compound & symmetry & system & functional & onset of strong absorption (10 per μm) [eV] & reflectance at 589 nm [%] & refractive index at 589 nm & extinction coefficient at 589 nm & refractive index at 193 nm & extinction coefficient at 193 nm & lab value \\
\hline
CdSe & I-43m & on the lattice of HgSe & DFT (r2SCAN) & 2.614 & 19.32 & 2.529 & 0.291 & 1.539 & 1.076 & unstrained CdSe (P63mc): refractive index = 2.4 (at 4300 nm) \\
YScC3N6 & Cm & - & TASK & 4.065 & 13.99 & 2.195 & 0.000 & 1.995 & 1.091 & - \\